rev-vdW-DF2 predicts that a sheet of rhombohedral graphite (C) (space group R-3m) (2 layers) has an average nearest-neighbor distance of 1.423 Å, a geometric thickness (center to center of the outermost atoms) of 3.358 Å and a mean interlayer spacing ⟨d⟩ of 3.357 Å.
PBE predicts that the (100) surface of LaZn2InAs (space group P4/nmm) (9.4 Å film) has an average nearest-neighbor distance of 2.759 Å, a film thickness measured between the outermost atomic centers of 7.583 Å and a shortest nearest-neighbor distance of 2.562 Å.